- Mg3Zn5S5Te3 (P3m1): r2SCAN lowest Γ-point phonon frequency excluding acoustic modes (imaginary reported as negative) 20.98 cm^-1, directionally averaged lattice thermal conductivity κ_L at 300 K 5.207 W m-1 K-1, phonon thermal conductivity perpendicular to the c-axis at 300 K 6.538 W m-1 K-1, c-axis lattice thermal conductivity at 300 K 2.546 W m-1 K-1, direction-averaged lattice contribution to the thermal conductivity at 300 K with every element isotopically pure 5.370 W m-1 K-1
- PbCl2-type CaF2: PBEsol lowest Γ-point phonon frequency excluding acoustic modes (imaginary reported as negative) 84.72 cm^-1, directionally averaged lattice thermal conductivity κ_L at 300 K 2.438 W m-1 K-1, direction-averaged lattice contribution to the thermal conductivity at 300 K with every element isotopically pure 2.441 W m-1 K-1 [lab value: CaF2 (cubic, Fm-3m): thermal conductivity 9.71 W/(m K) (single crystal, 309 K)]
- SiO2 (Pna21): PET-OMAD-S (machine-learned potential) lowest Γ-point phonon frequency excluding acoustic modes (imaginary reported as negative) 94.40 cm^-1
- RhPdO2 (R-3m), -2% uniaxial strain along [11-20]: r2SCAN lowest Γ-point phonon frequency excluding acoustic modes (imaginary reported as negative) 142.2 cm^-1
- ordered Mg0.4Cd0.6S0.6Te0.4 (#160): r2SCAN lowest Γ-point phonon frequency excluding acoustic modes (imaginary reported as negative) 25.43 cm^-1
- SrAg2GaGe (Imm2): HSE06 lowest Γ-point phonon frequency excluding acoustic modes (imaginary reported as negative) 51.27 cm^-1
- Nb2CrMn (#225), -1% uniaxial strain parallel to [001]: HISS lowest Γ-point phonon frequency excluding acoustic modes (imaginary reported as negative) 242.9 cm^-1
- CdIn2Te4 (#87): PBEsol lowest Γ-point phonon frequency excluding acoustic modes (imaginary reported as negative) 38.73 cm^-1